| crystal | symmetry | system | functional | remark | isotropic part of the ¹⁷O hyperfine tensor [MHz] | ¹⁷O anisotropic HFCC A_aniso (A∥ = A_iso + 2A_aniso) [MHz] | CQ(¹⁷O) [MHz] | net unpaired spin inside the atomic Voronoi polyhedron [electrons] |
|---|---|---|---|---|---|---|---|---|
| polar orthorhombic hafnium oxide | Pca2_1 | tantalum–scandium complex (TaHf–ScHf), charge +1, spin 1/2, about C1 symmetry, nucleus: O with 3 Hf at 2.01 to 2.23 Å, 2.57 Å from the atom with the most spin | PBEsol on HSE06 geometries | the electron may be partly the host's own | -8.84 | -18.9 | 1.82 | 0.120 |